Calculated properties

| Crystal | Symmetry | Case | Method | Remark | Result |
|---|---|---|---|---|---|
| Pt2CuAl | P4/mmm | Rh substituting for Pt, 1 in 16 | HSE06 | - | density of states within about 0.4 eV of the Fermi level 0.182 states/eV per atom |
| La2AuGe | P21/m | neutral vacant Ge site (Va(Ge)), 32-atom cell | HSE06 | - | density of states within about 0.4 eV of the Fermi level 0.785 states/eV per atom |
| Ti7Co6 | R-3m | - | SevenNet-0 (machine-learned potential) | - | volume 13.5 Å³ per atom |
| Hf4TiC2N3 | Immm | substitutional P impurity at the C site (P(C)), 1 in 6 | PBEsol | - | density of states within about 0.4 eV of the Fermi level 0.324 states/eV per atom |
| CaCuAs | P31m | substitutional Ni impurity at the Cu site (Ni(Cu)), 1 in 9 | LDA | doubtful | net spin moment of the cell 0.479 μB; largest spin moment on one atom 0.238 μB |
| magnesium methanide | Fm-3m | - | PBEsol | - | formation energy 0.24 eV per atom |
| Ta3V3FeIr | R3 | - | BEEF-vdW | - | formation energy -0.25 eV per atom |
| Cu2O | Pn-3m | Rh substituting for Cu, 1 in 16 | MS1 | doubtful: it includes the strain energy of another functional's geometry | substitution energy 1.09 eV |
| Nb3Cd2 | Fmmm | - | PBEsol | - | volume 18.7 Å³ per atom |
| Ti2NbSb | P4/mmm | (110) face, 4.9 Å film | HSE06 | - | work function 4.27 eV |
| FeCoPtNi | I-4m2 | (100) face, 3.7 Å film | PBEsol+DMFT | - | largest lasting moment of a d shell in the paramagnet 2.892 μB; largest instantaneous moment of a d shell 2.983 μB |
| Al3PAsSb | C2221 | neutral Sb on the P site (Sb(P)), 24-atom cell | optB88-vdW | - | calculated widest gap near the Fermi level 1.049 eV; calculated gap between filled and empty levels 1.049 eV |